[r2SCAN-D4/SMD//B3LYP-D4] H₃O⁺-assisted hydrolysis of Si(CH₃)₂(OH)–OSiH₃ (a cluster mimicking low-k organosilica) at the Si–O bond in water, 3 added explicit waters, c(etchant) = 1 mol/L, direct no-adduct path instead of the lowest path located (remark: this method missed its lab check; probably too high, as the hydronium must stay beside the bond): overall free-energy barrier ΔG‡ (25 °C, largest climb from the reactants or any earlier minimum) = 105.5 kJ/mol
[DLPNO-CCSD(T)/CBS//B3LYP-D4 plus ωB97M-V/SMD solvation] aqueous cleavage of the Si-Si bond of SiH2(OH)-SiH2CH3 (a cluster model of carbon-doped silicon) by OH⁻, with 3 extra explicit water molecules and 1 M etchant, via an associative route other than the lowest route identified (remark: this method missed its lab check): overall free-energy barrier ΔG‡ (25 °C, largest climb from the reactants or any earlier minimum) = 63.1 kJ/mol
[ωB97M-V/SMD//B3LYP-D4] aqueous cleavage of the Si-As bond of Si(OH)3-AsH2 (a cluster model of arsenic-doped silicon) by HF, with 3 extra explicit water molecules and 1 M etchant, via an associative route other than the lowest route identified (remark: this method missed its lab check): overall free-energy barrier ΔG‡ (25 °C, largest climb from the reactants or any earlier minimum) = 61.2 kJ/mol
[PBE0-D3(BJ)/SMD//B3LYP-D4] attack of aqueous HCl on Si(SiH₃)₃–H (molecular model of Si) with Si–H bond rupture, adduct-free direct pathway, 1 M etchant as a preformed complex, 3 added explicit waters (remark: this method missed its lab check): overall free-energy barrier ΔG‡ (25 °C, largest climb from the reactants or any earlier minimum) = 97.3 kJ/mol, decadic logarithm of the Eyring–Polanyi rate per bond in s⁻¹ at 25 °C with the pre-formed etchant complex at 1 mol dm⁻³ = -4.3
[LC-ωPBE-D3(BJ)/SMD//B3LYP-D4] HF attack on an Y(OH)F(H₂O)-OY(OH)₂(H₂O) cluster representing Y₂O₃ with Y–O bond rupture in aqueous medium, 3 additional explicit water molecules, 1 M etchant, alternative to the lowest pathway found, incoming group binds to the metal first (remark: this method missed its lab check; the metal has fewer neighbors than in many solids, so may react far more easily than its film; the metal may hold too few waters; ωB97M-V's barriers on metals are below measured ones; forms with a further bridge, which can be much lower, were left out): overall free-energy barrier ΔG‡ (25 °C, largest climb from the reactants or any earlier minimum) = 51.5 kJ/mol
[LC-ωPBE-D3(BJ)/SMD//B3LYP-D4] aqueous cleavage of the Ge-O bond of GeH(GeH3)2-OH (a cluster model of germanium) by H2O2 (keeping its O-O bond), 3 extra explicit H2O, [etchant] = 1 M, associative pathway (remark: this method missed its lab check): overall free-energy barrier ΔG‡ (25 °C, largest climb from the reactants or any earlier minimum) = 98.6 kJ/mol, log10 of the per-bond transition state theory rate in s⁻¹ at 25 °C in 1 M etchant = -4.5
[LC-ωPBE-D3(BJ)/SMD//B3LYP-D4] HF attack on an InCl₂(H₂O)-PH₂ cluster representing InP with In–P bond rupture in aqueous medium, 3 additional explicit water molecules, 1 M etchant, alternative to the lowest pathway found, incoming group binds to the metal first (remark: this method missed its lab check; rough, as a constrained structure stands in for a saddle; the metal has fewer neighbors than in many solids, so may react far more easily than its film; the metal may hold too few waters; ωB97M-V's barriers on metals are below measured ones): overall free-energy barrier ΔG‡ (25 °C, largest climb from the reactants or any earlier minimum) = 48.9 kJ/mol
[ωB97M-V/C-PCM//B3LYP-D4] cleavage of the Si–O bond by aqueous F⁻ in the SiF₃-OSi(OH)₂F cluster model of SiO₂, 3 extra explicit H2O, [etchant] = 1 M, associative pathway (remark: this method missed its lab check): overall free-energy barrier ΔG‡ (25 °C, largest climb from the reactants or any earlier minimum) = 50.9 kJ/mol, log10 of the per-bond transition state theory rate in s⁻¹ at 25 °C in 1 M etchant = 3.9
[DLPNO-CCSD(T)/CBS//B3LYP-D4 plus ωB97M-V/SMD solvation] Si-N bond scission by aqueous HF in Si(NH₂)₂(OH)-NHSiH₃ (a model cluster for Si3N4), with 3 extra explicit water molecules and 1 M etchant, via an associative route other than the lowest route identified (remark: this method missed its lab check; ωB97M-V's Si-N barriers are far below those from measured etch rates): overall free-energy barrier ΔG‡ (25 °C, largest climb from the reactants or any earlier minimum) = 56.9 kJ/mol
[r2SCAN-D4/SMD//B3LYP-D4] H₃PO₄-mediated Si–N bond scission by water at the Si(NH₂)₂-NH unit of the Si(NH₂)₂NH(SiH₂NH)₂ ring (silicon nitride cluster model, aqueous phase), 3 extra explicit H2O, [etchant] = 1 M, associative pathway (remark: this method missed its lab check; another path, with a much lower barrier, may be taken instead; ωB97M-V's Si-N barriers are far below those from measured etch rates): overall free-energy barrier ΔG‡ (25 °C, largest climb from the reactants or any earlier minimum) = 44.6 kJ/mol, log10 of the per-bond transition state theory rate in s⁻¹ at 25 °C in 1 M etchant = 5.0
[LC-ωPBE-D3(BJ)/SMD//B3LYP-D4] H₃PO₄ attack on a SiF₃-OSi(OSiH₃)₃ cluster representing SiO₂ with Si–O bond rupture in aqueous medium, with 3 extra explicit water molecules and 1 M etchant, via an associative route other than the lowest route identified (remark: this method missed its lab check): overall free-energy barrier ΔG‡ (25 °C, largest climb from the reactants or any earlier minimum) = 55.9 kJ/mol
[ωB97M-V/C-PCM//B3LYP-D4] the aqueous cleavage of the Si-O bond of Si(CH3)-O at a corner of the cage Si4O6, whose other corners bear H (a cluster model of a low-k organosilicate) by water (helped by H3PO4), 3 further explicit waters, etchant at 1 mol/L, direct path with no adduct (remark: this method missed its lab check): overall free-energy barrier ΔG‡ (25 °C, largest climb from the reactants or any earlier minimum) = 78.4 kJ/mol, log10 of the per-bond transition state theory rate in s⁻¹ at 25 °C in 1 M etchant = -0.9